Within r2SCAN+rVV10//rev-vdW-DF2, Mo((CH3)3CN)2(N(CH3)2)2* → Mo((CH3)3CN)(N(CH3)2)2* + (CH3)3CN* on Mo(321) at an B precoverage of 16.2 nm⁻² (1.67 nm² surface supercell) (remark: the same calculation in rev-vdW-DF2 missed its lab check on clean surfaces' barriers; the barrier may be far too high, as the path may not begin at the reactant's lowest pose; the surface itself rearranges; only an estimate, as no saddle converged) is found to have an energy of the activated complex relative to the reactant in the gas phase of -3.50 eV.
the reaction Al(C2H5)3* → Al(C2H5)2* + C2H5* on Al/Rh-terminated RhAl(110) precovered with 9.9 F per nm² (1.01 nm² cell) was studied in rev-vdW-DF2 (remark: this method missed its lab check on clean surfaces' barriers; the layer has a lower arrangement that the search missed; the surface itself rearranges; counts from the reactant's rearranged layer; the top may be too high, as its layer is in a higher form than the reactant's; the search may have missed a lower arrangement of the layer; may include a further rebuilding of the surface; any barrier to entering the layer is left out), where its energy of the activated complex relative to the reactant in the gas phase equals -2.15 eV.